tetragonal In3Pd4Sc [No. 123], no spin
functional: GGA-PBE
average volume per atom: 18.0 Å³/atom

EuNiCu [Imma]
functional: r²SCAN
D_calc: 9.20 g cm⁻³
signed distance to the hull of all other phases (positive above): 20 meV atom⁻¹
cohesive energy: 3.69 eV atom⁻¹
density of states at the Fermi level: 0.38 per eV per atom

triclinic TiFe3O6 [No. 1]
functional: r2SCAN+U
maximum local moment m_max: 3.88 Bohr magnetons
saturation magnetization: 0.45 T
energy advantage of parallel spin alignment over the best alternative arrangement: -120 meV per magnetic atom

orthorhombic NiBaSb2 [No. 66]
functional: GGA-PBE
average volume per atom: 28.5 Å³/atom